| crystal | space group | system | functional | remark | result |
|---|---|---|---|---|---|
| diffusion of the interstitial H along the coincidence interface of NiAl(110) with Ru(0001) | - | matched at 8:15 surface cells, rotated by 30°, Ru strained by -0.2% and -2.2% | PBEsol | the same calculation in r2SCAN missed its lab check; an idealized interface | migration activation energy E_a,m parallel to [001] 0.49 eV; migration activation energy E_a,m parallel to [1-10] 0.39 eV; migration barrier along the easiest direction, referenced to bulk -0.17 eV; migration barrier in the easiest direction minus the bulk's, plus the segregation energy -0.79 eV |
| diffusion of the pair of substitutional P and a vacancy on Co sites in bulk fluorite CoSi2 | - | - | RPBE | not checked against measurements; a path might leave an antisite behind | activation energy for migration 1.94 eV |
| Mo3Al | Pm-3n | Bi migration by the vacancy mechanism, on Mo's site, paired with a vacancy of Mo | PBEsol on r²SCAN geometries | not checked against measurements; an upper bound; activation energies built on it missed their lab check | activation energy for migration in three dimensions 4.41 eV; energy of the highest solute–vacancy exchange transition state above the lowest-energy solute–vacancy pair 3.31 eV |
| ZrN | Fm-3m, No. 225 | vacancy-mediated migration of Fe, on Zr's site, paired with a vacancy of Zr | PBEsol on r²SCAN geometries | not checked against measurements; activation energies built on it missed their lab check | activation energy for migration in three dimensions 2.96 eV; energy of the highest solute–vacancy exchange transition state above the lowest-energy solute–vacancy pair 2.96 eV |
| NbN | P-6m2 | Sn migration by the vacancy mechanism, on N's site, paired with a vacancy of N | RPBE on r²SCAN geometries | not checked against measurements; an upper bound; activation energies built on it missed their lab check | E_m in the (001) plane 3.59 eV; upper bound on the migration barrier for three-dimensional diffusion 4.38 eV; energy of the highest solute–vacancy exchange transition state above the lowest-energy solute–vacancy pair 2.92 eV |
| Pd2Si | P-62m, No. 189 | Be_i migration | optB86b-vdW on r²SCAN geometries | not checked against measurements | activation energy for migration in three dimensions 1.67 eV; dissolution energy of Be at the rate-limiting saddle point (reference: bulk beryllium) 1.58 eV |
| Ta4N3 | I4/mmm, No. 139 | Ni_i migration, vacancy-ordered rock-salt structure | PBEsol on r²SCAN geometries | not checked against measurements; a lower path may be missing | E_m in the (001) plane 4.37 eV; upper bound on the migration barrier for three-dimensional diffusion 4.55 eV; dissolution energy of Ni at the rate-limiting saddle point (reference: bulk nickel) 6.57 eV |
| HfC | Fm-3m, No. 225 | vacancy-mediated migration of Cr, on Hf's site, paired with a vacancy of Hf | RPBE on r²SCAN geometries | not checked against measurements; a lower path may be missing; activation energies built on it missed their lab check | activation energy for migration in three dimensions 4.86 eV; energy of the highest solute–vacancy exchange transition state above the lowest-energy solute–vacancy pair 4.45 eV |
| diffusion of the pair of substitutional Cl and a vacancy on Si sites along the (131) twin boundary in C54 TiSi2 | - | with a the shortest axis and c the longest | RPBE | not checked against measurements | migration activation energy E_a,m parallel to [10-1] 1.80 eV; migration barrier in the plane, perpendicular to [10-1] 2.21 eV; migration barrier along the easiest direction, referenced to bulk 0.67 eV; migration barrier in the easiest direction minus the bulk's, plus the segregation energy -0.66 eV |
| Nb | Im-3m, No. 229 | vacancy-mediated migration of La, on Nb's site, paired with a vacancy of Nb | PBEsol on r²SCAN geometries | not checked against measurements | activation energy for migration in three dimensions 1.45 eV; energy of the highest solute–vacancy exchange transition state above the lowest-energy solute–vacancy pair 1.45 eV; impurity–vacancy binding energy (positive if attractive) 1.28 eV |
| AuAl2 | Fm-3m, No. 225 | vacancy-mediated migration of Si, on Al's site, paired with a vacancy of Al | optB86b-vdW on r²SCAN geometries | not checked against measurements; activation energies built on it missed their lab check | activation energy for migration in three dimensions 1.08 eV; energy of the highest solute–vacancy exchange transition state above the lowest-energy solute–vacancy pair 1.08 eV |
| zinc blende GaP | - | diffusion of Ga-site Sc via Ga vacancies, path: the lowest for long-range travel, charge -3 | HSE06 | not checked against measurements | migration energy barrier 2.15 eV |
| V2AlC | P63/mmc, No. 194 | vacancy-mediated migration of Cd, on Al's site, paired with a vacancy of Al | r²SCAN | not checked against measurements; activation energies built on it missed their lab check | E_m in the (001) plane 0.83 eV; energy of the highest solute–vacancy exchange transition state above the lowest-energy solute–vacancy pair 0.64 eV |
| IrAl | Pm-3m, No. 221 | vacancy-mediated migration of Zn, on Al's site, paired with a vacancy of Al | r²SCAN | not checked against measurements; the ideal crystal is unstable in this method; an upper bound; activation energies built on it missed their lab check | activation energy for migration in three dimensions 2.46 eV; energy of the highest solute–vacancy exchange transition state above the lowest-energy solute–vacancy pair 1.98 eV |
| diffusion of the pair of substitutional S and a vacancy on Al sites in bulk Al3Sc | - | - | PBEsol | the same calculation in r2SCAN missed its lab check | activation energy for migration 1.35 eV |
| NbC | Fm-3m, No. 225 | Au_i migration | r²SCAN | not checked against measurements | activation energy for migration in three dimensions 3.64 eV; dissolution energy of Au at the rate-limiting saddle point (reference: bulk gold) 12.26 eV; true interstitial energy above the ground-state configuration on a host lattice site 1.77 eV; direct interstitial hopping barrier (no intermediate substitutional configuration) 1.87 eV |
| TaC | Fm-3m | Cr migration by the interstitial mechanism | PBEsol on r²SCAN geometries | not checked against measurements | activation energy for migration in three dimensions 1.22 eV; dissolution energy of Cr at the rate-limiting saddle point (reference: bulk chromium) 8.30 eV |
| HfB2 | P6/mmm | Al migration by the vacancy mechanism, on Hf's site, paired with a vacancy of Hf | RPBE on r²SCAN geometries | not checked against measurements; an upper bound; a lower path may be missing; activation energies built on it missed their lab check | E_m in the (001) plane 5.13 eV; upper bound on the migration barrier for three-dimensional diffusion 8.48 eV; energy of the highest solute–vacancy exchange transition state above the lowest-energy solute–vacancy pair 1.01 eV |
| diffusion of the pair of substitutional Cl and a vacancy on N sites along the Σ3 (111)[1-10] symmetric tilt grain boundary in rock-salt TiN | - | - | RPBE | not checked against measurements | migration activation energy E_a,m parallel to [1-10] 2.88 eV; migration activation energy E_a,m parallel to [11-2] 2.88 eV; migration barrier along the easiest direction, referenced to bulk -0.44 eV; migration barrier in the easiest direction minus the bulk's, plus the segregation energy -0.87 eV |
| diffusion of the interstitial H along the coincidence interface of Al3Sc(111) with N-terminated wurtzite AlN(000-1) | - | matched at 4:13 surface cells, rotated by 13.9°, AlN strained by 3.2% and 3.2% | RPBE | the same calculation in r2SCAN missed its lab check; an idealized interface | migration activation energy E_a,m parallel to [10-1] 0.63 eV; migration activation energy E_a,m parallel to [-12-1] 0.63 eV; migration barrier along the easiest direction, referenced to bulk 0.48 eV; migration barrier in the easiest direction minus the bulk's, plus the segregation energy -0.44 eV |
| cubic CaF2 | - | Au_i migration, path: the lowest for long-range travel, charge +1 | HSE06 | not checked against measurements | migration energy barrier 0.84 eV; activation volume for migration (positive when the barrier increases with pressure) 10.2 Å3; strain derivative of the migration barrier for biaxial strain in the (001) plane (tensile positive), minimum over orientations -103 meV/%; rate of change of the diffusion barrier with equibiaxial tensile strain in the (001) plane, highest value over orientations -29 meV/%; minimum strain derivative of the migration barrier over orientations, uniaxial stress along [110] (tensile strain positive) -91 meV/%; max. dE_m/dε over orientations (uniaxial stress ∥ [110], tensile ε > 0) 76 meV/% |
| Ti5Si3 | P63/mcm | Mg migration by the interstitial mechanism | PBEsol on r²SCAN geometries | not checked against measurements | energy barrier for migration parallel to [001] 1.00 eV; upper bound on the migration barrier for three-dimensional diffusion 3.67 eV; dissolution energy of Mg at the rate-limiting saddle point (reference: bulk magnesium) 3.66 eV |
| diffusion of the pair of substitutional Cu and a vacancy on Si sites along the (114)[1-10] symmetric tilt grain boundary in C11b WSi2 | - | - | r²SCAN | not checked against measurements | migration activation energy E_a,m parallel to [1-10] 1.46 eV; migration activation energy E_a,m parallel to [22-1] 3.46 eV |
| RhAl | Pm-3m, No. 221 | vacancy-mediated migration of Ni, on Rh's site, paired with a vacancy of Rh | RPBE on r²SCAN geometries | not checked against measurements; an upper bound; activation energies built on it missed their lab check | activation energy for migration in three dimensions 3.16 eV; energy of the highest solute–vacancy exchange transition state above the lowest-energy solute–vacancy pair 2.62 eV |